When In6N5As in R3 is calculated with GFN1-xTB (tight binding), the elastic constant C44 is 18.47 GPa, the Poisson's ratio (Hill average) is 0.351 and the Vickers hardness (empirical estimate) is 3.381 GPa.

When an ultrathin sheet of ordered In0.5Ga0.5S in R3m (4 layers) is calculated with PET-MAD-S 1.6+D3(BJ) (machine-learned potential), the cleavage energy is 0.3 J/m2.

We ran PBE on ordered Mg0.25Zn0.75O(010) in Amm2 (7.9 Å film) and found that its electron affinity is 5.8 eV.

When an ultrathin sheet of NbMo2S6 in Cm (1 layer) is calculated with PBE+D3(BJ), the formation energy is -1.0 eV/atom.

When ZrBeSi(11-20) in P6_3/mmc (3.7 Å film) is calculated with PBEsol, the mean distance to the nearest neighbour is 2.340 Å, the distance between the film's outermost nuclei is 2.009 Å and the shortest distance between two atoms is 2.204 Å.

We ran r²SCAN on NbW2CrP2 in P4mm and found that its density of states within about 0.4 eV of the Fermi level is 0.480 states/eV per atom.

We ran GLLB-SC on a sheet of Al8Te4SeS3 and found that its electron effective mass is 0.54 m_e.

When MoSi2-type FeAl2(110) in I4/mmm (10.5 Å film) is calculated with LDA (remark: doubtful), the work function is 4.6 eV.

We ran r²SCAN on a neutral Zr-on-Si antisite (site 1 of 2) in HfZrSi2O8 in I-4m2 (36-atom cell) and found that its computed widest gap near the Fermi level is 5.290 eV and its computed gap between filled and empty levels is 5.290 eV.

When hcp Al(10-10) in P6_3/mmc (19.7 Å film) is calculated with CHGNet 0.3.0 (machine-learned potential), the surface energy is 0.4 J/m2. Experimentally, Al (Fm-3m) has a mean surface energy of 1.14 J/m² (in ultra high vacuum or helium).

When Sn3PbSe2S2 in P4/mmm is calculated with r2SCAN+SOC, the computed band gap is 0.0 eV.

We ran PBEsol on a (010) film of Ta2O5 (about 13 Å thick, with Se for the outermost O) (remark: doubtful: the cell's symmetry or starting geometry may have kept it from a lower structure) and found that its work function is 4.4 eV.